DFT results

am-SiO₂ with a surface OH concentration of 4.1 per nm², C atom (in a molecule with no bond to the surface; bonded to 3 H and Hf; C-Hf 2.27 Å) of intact adsorbed HfCp2Me2, surface concentration Γ = 0.69 nm⁻² / HSE06 ΔSCF on r2SCAN+rVV10 geometries (remark: not checked against measurements; one small patch, and a learned potential made the glass; the surface is metastable, as it has a lower form) / core-level C 1s binding-energy shift (relative to C bonded to 3 H and Hf in gaseous HfCp2Me2) 0.16 eV